1. MnSiO3 garnet: r2SCAN+U m_e* 0.42 mₑ
2. Hf3 O12 Sn1 Sr4 in P-1: r²SCAN m_e* 0.48 mₑ